Task: estimate the PET-OMat-S (machine-learned potential) result for the (11-20) facet of Sn₂CuAu (P-3m1) (slab thickness = 4.3 Å).
Answer: surface energy 0.64 J/m2

Task: estimate the PBEsol result for the (10-10) facet of hexagonal close-packed La (slab thickness = 9.5 Å).
Answer: surface energy 0.85 J/m2

Q: What does PBE give for the (10-10) facet of FeNi (R-3m) (slab thickness = 5.7 Å) (remark: doubtful: it includes the strain energy of another functional's geometry)?
A: The surface energy is 2.22 J/m2.

Q: What does r²SCAN+D3(BJ) give for the (11-20) facet of hexagonal CdSe (slab thickness = 10.8 Å) (remark: doubtful: it includes the strain energy of another functional's geometry)?
A: The surface energy is 0.44 J/m2.

Task: estimate the LDA result for the (11-20) facet of alpha-Ti (slab thickness = 8.7 Å).
Answer: surface energy 2.36 J/m2
Experimentally, Ti (P63/mmc) has a mean surface energy of 1.7 J/m².

Q: What does rSCAN give for the (010) facet of Ga₂AsP (Cm) (slab thickness = 5.9 Å) (remark: doubtful: it includes the strain energy of another functional's geometry)?
A: The surface energy is 0.76 J/m2.

Task: estimate the vdW-DF-cx result for the (110) facet of c-BN (slab thickness = 5.1 Å) (remark: doubtful: it includes the strain energy of another functional's geometry).
Answer: surface energy 3.30 J/m2

Task: estimate the PBEsol result for the (11-20) facet of Mo₃CrC₂N₂ (P-6m2) (slab thickness = 7.1 Å) (remark: doubtful).
Answer: surface energy 3.10 J/m2

Task: estimate the r²SCAN+rVV10 result for the (110) facet of FeV (Pm-3m) (slab thickness = 16.1 Å) (remark: doubtful: it includes the strain energy of another functional's geometry).
Answer: surface energy 2.84 J/m2

Q: What does PBE give for the (100) facet of RuSeTe (Pmn2₁) (slab thickness = 3.9 Å)?
A: The surface energy is 0.80 J/m2.

Task: estimate the SevenNet-0 (machine-learned potential) result for the (110) facet of Ni₂FeBe (P4/mmm) (slab thickness = 3.6 Å).
Answer: surface energy 1.98 J/m2

Task: estimate the PBE result for the (010) facet of TiZr₃N₂ (Amm2) (slab thickness = 3.8 Å).
Answer: surface energy 2.10 J/m2